NiZr6N4 [#63]
functional: DFT (r2SCAN)
first-neighbor distance r(Zr–N): 2.23 Å
first-neighbor distance r(Ni–Zr): 2.58 Å

Ba2CrTe3 [#62]
functional: r2SCAN+rVV10
first-neighbor distance r(Cr–Te): 2.70 Å
first-neighbor distance r(Ba–Te): 3.42 Å

Ba2CaCu3O6 [#123]
functional: DFT (r2SCAN)
first-neighbor distance r(Cu–O): 1.76 Å
first-neighbor distance r(Ca–O): 2.46 Å
first-neighbor distance r(Ba–O): 2.80 Å

NbNiAu [#12]
functional: DFT (r2SCAN)
first-neighbor distance r(Nb–Ni): 2.57 Å
first-neighbor distance r(Ni–Au): 2.71 Å

AgMn2S4 [Fd-3m]
functional: DFT (r2SCAN)
first-neighbor distance r(Mn–S): 2.42 Å
first-neighbor distance r(Ag–S): 2.45 Å

Sc5Au4In [#123]
functional: DFT (r2SCAN)
first-neighbor distance r(Sc–Au): 2.91 Å
first-neighbor distance r(Sc–In): 3.11 Å

BaSrAgGe3 [#69]
functional: DFT (r2SCAN)
Ge–Ge nearest-neighbor distance: 2.45 Å
first-neighbor distance r(Ag–Ge): 2.56 Å
first-neighbor distance r(Sr–Ge): 3.40 Å
first-neighbor distance r(Ba–Ag): 3.50 Å

ZrTaMn [#74]
functional: DFT (r2SCAN)
Mn–Mn nearest-neighbor distance: 2.63 Å
first-neighbor distance r(Ta–Mn): 2.69 Å
first-neighbor distance r(Zr–Ta): 3.10 Å

Mn2CuGe2 [#51]
functional: DFT (r2SCAN)
first-neighbor distance r(Mn–Ge): 2.42 Å
Cu–Cu nearest-neighbor distance: 2.57 Å

Y4CTe2Se [#10]
functional: DFT (r2SCAN)
first-neighbor distance r(Y–C): 2.51 Å
first-neighbor distance r(Y–Se): 2.85 Å
first-neighbor distance r(Y–Te): 3.02 Å

LiCdPO4 [#33]
functional: DFT (r2SCAN)
first-neighbor distance r(P–O): 1.52 Å
first-neighbor distance r(Li–O): 2.08 Å
first-neighbor distance r(Cd–O): 2.22 Å

Na2LiNpS4 [P2/m]
functional: DFT (r2SCAN)
first-neighbor distance r(Np–S): 2.50 Å
first-neighbor distance r(Li–S): 2.61 Å
first-neighbor distance r(Na–S): 2.81 Å

Na3PrAc2Te6 [#12]
functional: r2SCAN+rVV10
first-neighbor distance r(Pr–Te): 3.22 Å
first-neighbor distance r(Na–Te): 3.24 Å
first-neighbor distance r(Ac–Te): 3.30 Å

BaMg10Zn2 [Fmmm]
functional: DFT (r2SCAN)
first-neighbor distance r(Mg–Zn): 2.86 Å
Mg–Mg nearest-neighbor distance: 2.88 Å
first-neighbor distance r(Ba–Mg): 3.64 Å

Sc3Zr2S8 [C2/m]
functional: DFT (r2SCAN)
first-neighbor distance r(Zr–S): 2.47 Å
first-neighbor distance r(Sc–S): 2.52 Å

C12H14N4NiO6 [P-1]
functional: r2SCAN+rVV10
first-neighbor distance r(O–H): 0.98 Å
first-neighbor distance r(C–H): 1.08 Å
first-neighbor distance r(C–O): 1.24 Å
first-neighbor distance r(C–N): 1.33 Å
first-neighbor distance r(Ni–N): 2.02 Å

FeNiPd14 [Amm2]
functional: DFT (r2SCAN)
first-neighbor distance r(Ni–Pd): 2.61 Å
first-neighbor distance r(Fe–Pd): 2.63 Å
Pd–Pd nearest-neighbor distance: 2.70 Å

Cs3HgCd2Br9 [P-3m1]
functional: r2SCAN+rVV10
first-neighbor distance r(Cd–Br): 2.74 Å
first-neighbor distance r(Hg–Br): 2.78 Å
first-neighbor distance r(Cs–Br): 3.89 Å

La3AgAu3 [#44]
functional: DFT (r2SCAN)
first-neighbor distance r(Ag–Au): 2.71 Å
Au–Au nearest-neighbor distance: 2.93 Å
first-neighbor distance r(La–Au): 3.07 Å

PbSnBrCl3 [#63]
functional: r2SCAN+rVV10
first-neighbor distance r(Sn–Cl): 2.84 Å
first-neighbor distance r(Pb–Br): 2.86 Å

SrMg2GaSi [#107]
functional: DFT (r2SCAN)
first-neighbor distance r(Ga–Si): 2.47 Å
first-neighbor distance r(Mg–Si): 2.77 Å
first-neighbor distance r(Sr–Si): 3.39 Å

LiMgCd6 [#187]
functional: DFT (r2SCAN)
first-neighbor distance r(Li–Cd): 3.00 Å
first-neighbor distance r(Mg–Cd): 3.03 Å

Ag6Cu6Sb4TeSe12 [#217]
functional: r2SCAN+rVV10
first-neighbor distance r(Cu–Se): 2.32 Å
first-neighbor distance r(Cu–Te): 2.52 Å
first-neighbor distance r(Sb–Se): 2.58 Å
first-neighbor distance r(Ag–Se): 2.62 Å

Sn6SbTe3Se2 [C2/m]
functional: r2SCAN+rVV10
first-neighbor distance r(Sn–Se): 2.99 Å
first-neighbor distance r(Sn–Sb): 3.03 Å
first-neighbor distance r(Sn–Te): 3.09 Å

ordered TiPtIn0.5Al0.5 [#187]
functional: DFT (r2SCAN)
first-neighbor distance r(Pt–Al): 2.60 Å
first-neighbor distance r(Pt–In): 2.60 Å
Ti–Ti nearest-neighbor distance: 2.68 Å

La4BiSb2As [#10]
functional: r2SCAN+rVV10
first-neighbor distance r(La–As): 3.17 Å
first-neighbor distance r(La–Sb): 3.22 Å
first-neighbor distance r(La–Bi): 3.25 Å

Ti5Si3C [P63/mcm]
functional: DFT (r2SCAN)
first-neighbor distance r(Ti–C): 2.15 Å
Ti–Ti nearest-neighbor distance: 2.58 Å
first-neighbor distance r(Ti–Si): 2.60 Å

Fe2Rh3Pd3 [#47]
functional: DFT (r2SCAN)
first-neighbor distance r(Fe–Rh): 2.67 Å
Pd–Pd nearest-neighbor distance: 2.69 Å
first-neighbor distance r(Rh–Pd): 2.69 Å

Sr4IrCl3 [#13]
functional: r2SCAN+rVV10
first-neighbor distance r(Sr–Ir): 2.84 Å
first-neighbor distance r(Sr–Cl): 2.95 Å

Ag6ClF7 [R3]
functional: DFT (r2SCAN)
first-neighbor distance r(Ag–F): 2.19 Å
first-neighbor distance r(Ag–Cl): 2.56 Å

Li2U3V2O15 [#141]
functional: DFT (r2SCAN)
first-neighbor distance r(V–O): 1.70 Å
first-neighbor distance r(U–O): 1.80 Å
first-neighbor distance r(Li–O): 1.88 Å

RbRu(NH3)6(ClO4)2Cl2 [#148]
functional: r2SCAN+rVV10
first-neighbor distance r(N–H): 1.02 Å
first-neighbor distance r(O–Cl): 1.45 Å
first-neighbor distance r(Ru–N): 2.11 Å
first-neighbor distance r(H–Cl): 2.35 Å
first-neighbor distance r(Rb–O): 2.90 Å